Calculated properties

Task: estimate the rVV10 result for SnCdSeTe (space group R3m).
Answer: density 6.307 g/cm³, mean distance to the nearest neighbour 3.005 Å, lattice constant a 4.352 Å, lattice constant c 21.07 Å and mean distance from the Cd site to its 6 nearest neighbours 3.008 Å

Q: What does hybrid DFT (HSE06) give for Al2PAs (space group P3m1)?
A: The calculated band gap is 2.33 eV.

Task: estimate the DFT-PBE result for Ca6Mn2Sn7 (space group C2/m).
Answer: volume 27.9 Å³ per atom

Task: estimate the MACE-MPA-0 (machine-learned potential) result for Ru2Co4NiPt (space group P2/m) (biaxially strained by -1.5% in the (010) plane).
Answer: volume 12.3 Å³ per atom

Task: estimate the DFT-PBE result for NbAs (niobium arsenide) (space group P-6m2).
Answer: density of states within about 0.2 eV of the Fermi level 0.211 states/eV per atom, shear modulus (Hill average) 98.06 GPa, Young's modulus (Hill average) 244.2 GPa, elastic constant C11 224.2 GPa, elastic constant C12 91.37 GPa and elastic constant C13 131.0 GPa

Task: estimate the DFT-PBEsol result for Sr3Bi2O8 (space group R-3m) (on the lattice of Sr3V2O8).
Answer: hole mass (harmonic mean over directions) 0.519 m_e

Task: estimate the PBE+D3(BJ) result for TaWS4 (space group P-6m2).
Answer: energy of formation -1.04 eV per atom

Task: estimate the DFT-PBE result for MnFePtCo9 (space group P3m1) (biaxially strained by +2% in the (0001) plane).
Answer: strain normal to the (0001) plane -1.155 %